Calculated properties

HSE06 hybrid DFT run on 4H-SiC in P63mc, Ga on Si's site next to Si on C's site, in its lowest form at each charge (remark: not checked against measurements) finished: hydrostatic strain-induced shift in formation energy for charge state q = 0 at ΔV/V = -1.5% = 397 meV, hydrostatic strain-induced shift in formation energy for charge state q = 0 at ΔV/V = +1.5% = -388 meV, ΔE_form (-2% biaxial strain, (001) plane, q = 0) = 851 meV, ΔE_form (+2% biaxial strain, (001) plane, q = 0) = -856 meV, formation enthalpy change of the defect in charge state 0 with uniaxial loading along [100] to -1% strain, preferred orientation = 129 meV, formation enthalpy change of the defect in charge state 0 with uniaxial loading along [100] to +1% strain, preferred orientation = -230 meV
HSE06 hybrid DFT run on α-Al2O3 in R-3c, #167, defect pair of an Y-for-Al substitution and a Si-for-Al substitution, energetically preferred configuration in each charge state (remark: not checked against measurements) finished: change in charged-state formation energy at EF = VBM, q = +1, hydrostatic ΔV/V = -1.5% = 235 meV, change in charged-state formation energy at EF = VBM, q = +1, hydrostatic ΔV/V = +1.5% = -231 meV, strain-induced shift in formation energy under -2% in-plane biaxial strain on (001), q = +1, EF = E_VBM = 770 meV, strain-induced shift in formation energy under +2% in-plane biaxial strain on (001), q = +1, EF = E_VBM = -512 meV, ΔEf (q = +1, EF = E_VBM) at -1% strain under uniaxial stress along [100] = 131 meV, ΔEf (q = +1, EF = E_VBM) at +1% strain under uniaxial stress along [100] = -94 meV